DFT (LDA) predicts that CsCl-type CsH ([110]–[001] shear strain: +1.5%) has a strain energy E_s of 0.166 meV atom⁻¹ and a shearing stress (τ) of 0.151 GPa.